Computed values

[r2SCAN+rVV10] XeF2 adsorbed on Ge(100)-(2×1), with one Cl on each dimer atom, coverage 0.78 per nm², intact (remark: at best metastable, as a reacted form is lower in r2SCAN+rVV10): adsorbate charge state from Bader charge analysis (net charge, electron gain negative) = -0.03 e, adsorption-induced vacuum level shift = -0.12 eV
[rev-vdW-DF2] acac adsorbed on Al/Ni-terminated NiAl(110), acac: acetylacetonate: sum of net atomic Bader charges over the adsorbate = -0.98 e, ΔΦ_ads at an area of 0.94 nm² per adsorbate = -1.10 eV, highest adsorbate normal-mode frequency (harmonic approximation) = 3108 cm⁻¹
[rev-vdW-DF2] Co(cyclo[CCHCHCHCH])(CO)2 adsorbed on Si-terminated CoSi2(111) precovered with 1.3 Co(Cp) per nm², cell cross-section 1.49 nm^2: sum of net atomic Bader charges over the adsorbate = -1.45 e, ΔΦ_ads = -0.03 eV, highest adsorbate normal-mode frequency (harmonic approximation) = 3146 cm⁻¹
[rev-vdW-DF2] Si2Cl6_ad on the mixed Ni–Si termination of NiSi(111) already covered by Si adatoms at an areal density of 2.6 nm⁻², cell cross-section 1.16 nm^2: sum of net atomic Bader charges over the adsorbate = -0.07 e, ΔΦ_ads = -0.15 eV, highest adsorbate normal-mode frequency (harmonic approximation) = 585 cm⁻¹
[r2SCAN+rVV10] SiMe3Cl adsorbed on fluorinated monoclinic ZrO2(-111), with 18.0 F per nm², coverage 0.75 per nm², intact (remark: the surface is metastable, as it has a lower form; a bond of the surface opens): adsorbate charge state from Bader charge analysis (net charge, electron gain negative) = 0.09 e, adsorption-induced vacuum level shift = -0.74 eV
[r2SCAN+rVV10] HI adsorbed on hydroxylated m-HfO2(-111), 2.3 terminal + 2.3 bridging OH nm⁻², undissociated, 0.76 molecules/nm² (remark: at best metastable, as a reacted form is lower in r2SCAN+rVV10): adsorbate charge state from Bader charge analysis (net charge, electron gain negative) = 0.03 e, adsorption-induced vacuum level shift = -0.12 eV
[rev-vdW-DF2] CH3CHCHC adsorbed on Si-terminated NbSi2(10-12): sum of net atomic Bader charges over the adsorbate = -2.10 e, ΔΦ_ads at an area of 1.53 nm² per adsorbate = -0.33 eV, highest adsorbate normal-mode frequency (harmonic approximation) = 3007 cm⁻¹
[rev-vdW-DF2] chain-C6 adsorbed on Al-terminated RuAl(100), chain-C6: a chain of bare carbon atoms: sum of net atomic Bader charges over the adsorbate = -2.43 e, ΔΦ_ads at an area of 1.07 nm² per adsorbate = 0.88 eV, highest adsorbate normal-mode frequency (harmonic approximation) = 1955 cm⁻¹
[r2SCAN+rVV10] butanal adsorbed on Ru(0001), with a quarter layer of O in hcp hollows (2×2), undissociated, 0.99 molecules/nm²: adsorbate charge state from Bader charge analysis (net charge, electron gain negative) = -0.48 e, change in work function on adsorption (ΔΦ) = -0.65 eV
[r2SCAN+rVV10] SiH2(NHtBu)2 adsorbed on bare Cu(111), undissociated, 0.67 molecules/nm²: adsorbate charge state from Bader charge analysis (net charge, electron gain negative) = 0.00 e, change in work function on adsorption (ΔΦ) = -1.15 eV
[rev-vdW-DF2] adsorbed CH3C(C)O on Mo(321): sum of net atomic Bader charges over the adsorbate = -1.47 e, ΔΦ_ads at an area of 1.11 nm² per adsorbate = -0.15 eV, highest adsorbate normal-mode frequency (harmonic approximation) = 3028 cm⁻¹
[rev-vdW-DF2] Ru(CH3C(CH)C(CH2)CH3) adsorbed on Ru/Si-terminated CsCl-type RuSi(110): sum of net atomic Bader charges over the adsorbate = -0.33 e, ΔΦ_ads at an area of 0.97 nm² per adsorbate = -1.04 eV, highest adsorbate normal-mode frequency (harmonic approximation) = 3112 cm⁻¹
[r2SCAN+rVV10] H2O on Si0.5Ge0.5(100) whose Si–Ge dimers carry OH on Si and H on Ge, alternating sides along the row, undissociated, 0.82 molecules/nm² (remark: one random arrangement of the alloy): adsorbate charge state from Bader charge analysis (net charge, electron gain negative) = -0.01 e, adsorption-induced vacuum level shift = 0.16 eV
[r2SCAN+rVV10] MgCp2 adsorbed on hydroxylated bixbyite Y2O3(111), with 3.1 bridging OH per nm², coverage 0.52 per nm², intact (remark: partly dissociated, with a bond stretched by over 18%): adsorbate charge state from Bader charge analysis (net charge, electron gain negative) = 0.00 e, adsorption-induced vacuum level shift = 0.56 eV
[r2SCAN+rVV10] NH3 adsorbed on the clean Ta(110) surface, undissociated, 0.81 molecules/nm²: adsorbate charge state from Bader charge analysis (net charge, electron gain negative) = 0.04 e, change in work function on adsorption (ΔΦ) = -0.79 eV
[r2SCAN+rVV10] H2O adsorbed on the clean Ni(100) surface, undissociated, 1.04 molecules/nm²: adsorbate charge state from Bader charge analysis (net charge, electron gain negative) = 0.02 e, change in work function on adsorption (ΔΦ) = -0.94 eV, absolute Hirshfeld spin moment of the adsorbate = 0.02 μ_B
[r2SCAN+rVV10] Hf(NMe2)4 adsorbed on hydroxylated rutile SnO2(110), with 4.7 terminal OH and 4.7 bridging OH per nm², undissociated, 0.78 molecules/nm² (remark: the gap nearly closes, so it's sensitive to the cell and method; at best metastable, as a reacted form is lower in r2SCAN+rVV10): adsorbate charge state from Bader charge analysis (net charge, electron gain negative) = 0.65 e, adsorption-induced vacuum level shift = -1.76 eV, absolute Hirshfeld spin moment of the adsorbate = 0.73 μ_B
[rev-vdW-DF2] Al(CH3)F adsorbed on an aluminum-terminated γ-TiAl(110) slab: sum of net atomic Bader charges over the adsorbate = -0.56 e, ΔΦ_ads at an area of 1.37 nm² per adsorbate = 0.08 eV, highest adsorbate normal-mode frequency (harmonic approximation) = 3009 cm⁻¹
[r2SCAN+rVV10] H2O on the AlN(0001) surface with three F atoms per four top-layer Al, undissociated, 1.00 molecules/nm² (remark: the slab has an unscreened polarization field; a bond of the surface opens): adsorbate charge state from Bader charge analysis (net charge, electron gain negative) = 0.00 e, adsorption-induced vacuum level shift = 0.21 eV
[r2SCAN+rVV10] IF5 adsorbed on silanol-terminated α-cristobalite SiO2(101), 4.9 single (non-geminal) silanols per nm², undissociated, 0.61 molecules/nm²: adsorbate charge state from Bader charge analysis (net charge, electron gain negative) = -0.03 e, adsorption-induced vacuum level shift = 0.28 eV
[r2SCAN+rVV10] dicobalt hexacarbonyl tert-butylacetylene adsorbed on amorphous Si3N4 with 4.3 NH2 and 4.3 NH per nm², undissociated, 0.43 molecules/nm² (remark: one small patch, and a learned potential made the glass; the surface is metastable, as it has a lower form): adsorbate charge state from Bader charge analysis (net charge, electron gain negative) = -0.04 e, adsorption-induced vacuum level shift = 0.22 eV
[rev-vdW-DF2] adsorbed HI on Si-terminated TaSi2(10-12) carrying 6.5 pre-adsorbed I per nm², cell cross-section 1.53 nm^2 (remark: the surface itself rearranges; an adsorbed state may be short-lived; the search may have missed a lower arrangement of the layer): sum of net atomic Bader charges over the adsorbate = -0.01 e, ΔΦ_ads = -0.08 eV, highest adsorbate normal-mode frequency (harmonic approximation) = 2174 cm⁻¹
[r2SCAN+rVV10] C2H6 adsorbed on Cl-terminated Si(100)-(2×1) with one Cl per dimer atom, undissociated, 0.85 molecules/nm²: adsorbate charge state from Bader charge analysis (net charge, electron gain negative) = 0.00 e, adsorption-induced vacuum level shift = -0.02 eV
[rev-vdW-DF2] NH2NH on F/Ir(111) at an F precoverage of 7.8 atoms/nm², cell cross-section 1.03 nm^2: sum of net atomic Bader charges over the adsorbate = 0.12 e, ΔΦ_ads = -0.85 eV, highest adsorbate normal-mode frequency (harmonic approximation) = 3217 cm⁻¹
[r2SCAN+rVV10] iPrOH adsorbed on hydroxylated hexagonal La2O3(0001), with 10.0 OH per nm², undissociated, 0.83 molecules/nm² (remark: one of several forms of this termination; the surface is metastable, as it has a lower form): adsorbate charge state from Bader charge analysis (net charge, electron gain negative) = -0.07 e, adsorption-induced vacuum level shift = -0.01 eV
[rev-vdW-DF2] CCHCHCO adsorbed on Rh(111): sum of net atomic Bader charges over the adsorbate = -0.69 e, ΔΦ_ads at an area of 1.01 nm² per adsorbate = -0.35 eV, highest adsorbate normal-mode frequency (harmonic approximation) = 3077 cm⁻¹
[r2SCAN+rVV10] OH on clean C54-TiSi2(001), undissociated, 0.64 molecules/nm² (remark: the thin slab distorts; the surface is metastable, as it has a lower form): adsorbate charge state from Bader charge analysis (net charge, electron gain negative) = -0.60 e, change in work function on adsorption (ΔΦ) = -0.05 eV, absolute Hirshfeld spin moment of the adsorbate = 0.00 μ_B
[r2SCAN+rVV10] TaCl5 adsorbate on a bare β-Ga2O3(010) slab, undissociated, 0.73 molecules/nm² (remark: partly dissociated, with a bond stretched by over 18%; the surface is metastable, as it has a lower form; at best metastable, as a reacted form is lower in r2SCAN+rVV10): adsorbate charge state from Bader charge analysis (net charge, electron gain negative) = 0.00 e, adsorption-induced vacuum level shift = 0.03 eV
[r2SCAN+rVV10] AlMe2(OiPr) adsorbed on 4H-SiC(0001), with one OH on each top Si atom, undissociated, 1.02 molecules/nm² (remark: an idealized termination): adsorbate charge state from Bader charge analysis (net charge, electron gain negative) = 0.12 e, adsorption-induced vacuum level shift = 0.13 eV
[rev-vdW-DF2] adsorbed CH3CH(CH)NC(CH3)NCH(CH3)CH3 on Co(0001): sum of net atomic Bader charges over the adsorbate = -0.88 e, ΔΦ_ads at an area of 1.33 nm² per adsorbate = -1.20 eV, highest adsorbate normal-mode frequency (harmonic approximation) = 3082 cm⁻¹
[r2SCAN+rVV10] WF6 on fluorinated α-Al2O3(0001), bridging F density 15.3 × 10¹⁴ cm⁻², undissociated, 0.73 molecules/nm²: adsorbate charge state from Bader charge analysis (net charge, electron gain negative) = 0.00 e, adsorption-induced vacuum level shift = -0.01 eV
[r2SCAN+rVV10] Mo(CO)6 adsorption on clean Ia-3 In2O3(111), undissociated, 0.56 molecules/nm² (remark: the gap nearly closes, so it's sensitive to the cell and method; a bond of the surface opens): adsorbate charge state from Bader charge analysis (net charge, electron gain negative) = -0.09 e, adsorption-induced vacuum level shift = 0.64 eV